Computed values

a-Ga-Zn-O (cation ratio Ga:Zn = 2:1), O atom (bonded to 2 Ga and 1 Zn; to 2 Ga and 2 Zn without the defect; 3.72 Å from the defect) at an O vacancy (charge +2; the missing O was bonded to 2 Ga and 1 Zn; nearest metals Zn at 2.4 Å, Ga at 2.5 Å, Ga at 2.8 Å, Ga at 2.9 Å and Zn at 3.3 Å) by HSE06 on r2SCAN geometries (remark: such values missed their lab check; a learned potential made the glass; the sign means little, as η is near 1) => ¹⁷O quadrupole coupling C_Q (eQV_zz/h) -6.61 MHz
amorphous In-Ga-Zn oxide (In:Ga:Zn = 3:1:1), O atom (bonded to 2 In and 1 Zn; 2.91 Å from the defect) at an O vacancy (charge +2; the missing O was bonded to 3 In and 1 Zn; nearest metals In at 2.2 Å, In at 2.4 Å, Zn at 2.7 Å, In at 2.7 Å and Zn at 2.9 Å) by r2SCAN (remark: not checked against measurements; a learned potential made the glass; without the cell's charged background, about 0.2 eV higher per unit of positive charge; with the core hole its sign may differ) => initial-state oxygen 1s core-electron binding energy minus its mean value in the film without defects 0.33 eV, ΔE$_B$(O 1s, initial state) with respect to the same site in the defect-free cell 0.27 eV
O1 Zn1, Si$_{Zn}$-Ag$_{Zn}$ pair, charge +1, C1 symmetry, local vibrational mode: the 5th highest of 5, in a phonon gap by r2SCAN (remark: its lab check passed, but had no case like this) => Δω$_{harm}$ (²⁸Si→³⁰Si at defect Si) -0.9 cm-1
adsorbate-free AlN(10$\bar{1}$0), ordered monolayer of the carboxylic acid C12H25NO2 (R-COOH → RCOO* + H*, R = 11-aminoundecyl, H* on a surface anion) by BEEF-vdW on rev-vdW-DF2 geometries (remark: this kind of calculation missed its lab check) => energetically most favorable coverage on a per-molecule basis (out of 2.59, 3.24 and 4.32) 3.24 molecules/nm²
a-In-Ga-O (cation ratio In:Ga = 2:1), In atom (bonded to 5 O and 1 H; to 6 O without the defect; 2.20 Å from the defect) at an O vacancy holding two H (charge 0; as two H on metals; the missing O was bonded to 2 In and 2 Ga; nearest metals Ga at 2.0 Å, Ga at 2.0 Å, In at 2.6 Å, In at 2.6 Å and Ga at 3.5 Å) by LAK on r2SCAN geometries (remark: such values missed their lab check, which had only other elements; a learned potential made the glass) => ¹¹⁵In quadrupolar coupling constant C_Q -231 MHz
perovskite-type CaTiO$_3$/CaHfO$_3$ superlattice with (111) interfaces, 3 and 1 cation planes in turn, stress-free, space group P21/c, pseudocubic axes a ≤ b ≤ c, single domain at 0 K and fixed strain by LDA (remark: the same calculation in r2SCAN+rVV10 missed its lab check; r2SCAN+rVV10 overestimates undoped CaTiO3's permittivity) => out-of-plane dielectric constant between fields of ±1 MV/cm 75.3, induced polarization P$_{ind}$ (1 MV/cm, E ⊥ layers) 6.58 μC/cm2, capacitive energy density with an electric field of 1 MV/cm across the layers 3.22 J/cm³
an extra H atom in amorphous Ti47N33O20, mean over cells by r2SCAN on a learned potential's geometries (remark: a learned potential made the glass) => ⟨l⟩ along the easiest endless path 1.8 Å
gaseous MnCp(C2H4)(CO)2, name: dicarbonyl(cyclopentadienyl)(ethylene)manganese by PBE0-D3(BJ)//ωB97X-D3(BJ) (remark: not checked against measurements; the double hybrid and the other functionals disagree) => adiabatic ionization energy (AIE) 6.86 eV, adiabatic electron affinity EA_ad (anion fragments into a weakly bound complex) 0.32 eV
dissociation of adsorbed CHCHCHC into adsorbed CCHCHC and H on the Al/Ru-terminated RuAl(110) surface by optB88-vdW//rev-vdW-DF2 (remark: the same calculation in rev-vdW-DF2 missed its lab check) => transition-state energy relative to the adsorbed reactant 0.25 eV
fluorine-passivated Si(100)-2×1 surface with a single F on every dimer atom, C atom (bonded to 3 H and N; C-N 1.47 Å; one of 2 alike) of intact adsorbed ZrCp(NMe2)3, coverage 0.85 per nm² by r2SCAN ΔSCF on r2SCAN+rVV10 geometries (remark: its lab check passed, but had no case like this; at best metastable, as a reacted form is lower) => C 1s core-level binding energy (CLBE, from the surface's pre-adsorption vacuum level, aligned to one measured peak) 291.33 eV
ferroelectric LiNbO$_3$, point defect Au$_{Li}$ by r2SCAN with HSE06 band edges => zero-phonon line (ZPL) for hole capture at q = +1 2.61 eV, relaxation energy E$_{rel}$ (hole capture, initial charge +1) 1.19 eV, mean phonon energy of the q → q + 1 hole-capture transition with q = +1 52 meV, lower bound on the electron–phonon coupling strength (Huang–Rhys S) for hole capture at defect charge +1 22.9, classical barrier for nonradiative hole capture in charge state +1 0.42 eV, emission bandwidth at 300 K for hole capture by a center of charge +1 0.67 eV
SiH$_2$I$_2$* → SiHI$_2$* + H* on the Si/Ti-terminated C54-TiSi$_2$(131) surface (lattice parameters a < b < c) by RPBE//rev-vdW-DF2 (remark: it probably has a faster way to split) => apparent activation energy relative to the gas-phase reactant -0.61 eV
decomposition of surface-bound IrF$_4$ to surface-bound IrF$_3$ and fluorine adatom on Ir(100) by RPBE//rev-vdW-DF2 => transition-state energy relative to the adsorbed reactant 0.17 eV
a-In-Zn-O (cation ratio In:Zn = 1:3), Zn atom (neighbours O at 1.93, 1.98, 2.02 and 2.04 Å; nearest metal Zn at 2.91 Å; 2.23 Å from the defect) at interstitial H (charge +1; as a hydroxyl; nearest metals Zn at 2.2 Å, Zn at 2.5 Å, In at 2.7 Å, In at 2.8 Å and Zn at 2.8 Å) by r2SCAN ΔSCF (remark: not checked against measurements; a learned potential made the glass; without the cell's charged background, about 0.2 eV higher per unit of positive charge) => zinc 2p core-level binding energy minus its mean value in the film without defects 0.32 eV
loss of one Cl atom from adsorbed MoCl$_5$ to the Mo(321) surface, leaving MoCl$_4$* and Cl*, at a silicon precoverage of 5.4 atoms per nm², 1.11 nm² cell by rev-vdW-DF2 (remark: this method missed its lab check on clean surfaces' barriers; an adsorbed state may be short-lived; it may split as it lands) => transition-state energy relative to the adsorbed reactant 0.03 eV
In-Ga-Zn oxide (amorphous, 1:3:6 metal atomic ratio), Zn atom (bonded to 4 O at 1.92 to 2.05 Å) (the higher in coupling of 2 such), defect-free, quenched sample 7 by LAK on r2SCAN geometries (remark: such values missed their lab check; a learned potential made the glass) => C_Q(⁶⁷Zn) 27.9 MHz
monoclinic HfO$_2$(001) hydroxylated to 7.6 bridged OH groups/nm², O atom (in C7H12HfNO; bonded to H and Hf, and to Hf of the surface) of the adsorbed product of the step O-Hf(C5H5)(NMe2)2* + H2O → O-Hf(C5H5)(NMe2)(OH)* + HNMe2 (earlier: HfCp(NMe2)3 binds at O-H and loses NMe2 as HNMe2), coverage 0.95 per nm² by HSE06 ΔSCF on r2SCAN+rVV10 geometries (remark: its lab check passed, but had no case like this; the product may have lower forms) => O 1s core-level binding energy (CLBE, from the surface's pre-adsorption vacuum level, aligned to one measured peak) 536.83 eV, O 1s binding energy shift relative to the substrate peak 1.52 eV
the reaction MoOCl4* → MoOCl3* + Cl* on Si-terminated Mo3Si(110) precovered with 14.8 O per nm², 1.35 nm² cell by harmonic transition-state theory on r2SCAN+rVV10//rev-vdW-DF2 (remark: the same calculation in rev-vdW-DF2 missed its lab check on clean surfaces' barriers; the surface itself rearranges; an adsorbed state may be short-lived; only a state on top of the layer, and a chemisorbed one may have been missed; it may split as it lands; the layer has a lower arrangement that the search missed; the layer rearranges into a higher form than its reference, and a lower one may exist; may be too fast, as any rise to the separated fragments isn't counted) => decadic logarithm of the forward rate coefficient in s⁻¹ at 200 °C 12.1, decadic logarithm of the forward rate coefficient in s⁻¹ at 300 °C 12.1, decadic logarithm of the forward rate coefficient in s⁻¹ at 400 °C 12.1
zinc-blende GaAs in F-43m, Ge migration by the interstitial mechanism, path: the lowest for long-range travel, charge 0 by r2SCAN (remark: this method missed its lab check) => lowest eigenvalue of the saddle-point elastic dipole tensor relative to the orientation-averaged ground state (positive for lattice expansion) -3.7 eV, second-largest eigenvalue of the migration dipole tensor P$_{sad}$ − ⟨P$_{gs}$⟩, ground state averaged over its orientations, positive sign for dilation -0.7 eV, ΔP$_{max}$, largest principal elastic dipole of the transition state after subtracting the orientation-averaged ground-state dipole (positive for dilatation of the crystal) -0.6 eV
a free-standing (001) film of 6 cation layers cut from α-PbO2-type (Pbcn) GeO2, indexed on a 4.3 × 5.3 × 4.8 Å cell, bare by PBEsol on r2SCAN+rVV10 geometries (remark: not checked against measurements) => surface energy σ (mean of both faces) 1.23 J m⁻², formation energy from the bulk rutile polymorph (P42/mnm) 390.9 meV per cation
aluminum silicate model compound SiF$_3$-OAl(OH)$_2$(H$_2$O) undergoing Si–O cleavage by OH⁻ in aqueous medium, 3 further explicit waters, etchant at 1 mol/L, associative path by B3LYP-D4/C-PCM (remark: this method missed its lab check; rough, as its top isn't a saddle; the metal has fewer neighbors than in many solids, so may react far more easily than its film; the metal may hold too few waters; forms with a further bridge, which can be much lower, were left out) => free-energy increase ΔG at 25 °C between the two states identified by ωB97M-V as setting the barrier 37.3 kJ mol⁻¹
gas-phase dissociative ionization e⁻ + YH(NMe2)2 → Y(NMe2)2⁺ + H + 2 e⁻ by PBE0-D3(BJ)//ωB97X-D3(BJ) (remark: not checked against measurements) => 0 K thermochemical threshold energy 8.08 eV
InP (F-43m) with Hg on 6.25% of the In sites (1.2×10²¹ cm⁻³), periodic array of neutral dopants, at the undoped r2SCAN+rVV10 lattice, no spin-orbit coupling by TASK on r2SCAN geometries (remark: not checked against measurements) => cell volume times rms matrix element of the dopant potential between valence states separated by 0.76 Å⁻¹ and lying 0.25 eV from the band edge 110 eV Å³
hydroxylated α-Al$_2$O$_3$(0001) (15.3 bridging OH nm⁻²), reaction O-H* + AlHMe2 → O-AlMe2* + H2 (first ligand exchange), 1.37 nm² cell by r2SCAN+rVV10 (remark: other bonds change too; charges from the smooth valence density) => Bader atomic charge on the reacting Al centre at the saddle point 2.33 e